Simulation summary

[PBE0-D3(BJ)//ωB97X-D3(BJ)] gaseous MnCp(CO)2(NCMe)⁺, doublet, cation of: (acetonitrile)dicarbonyl(cyclopentadienyl)manganese: electronic energy of the sextet relative to the doublet = 0.64 eV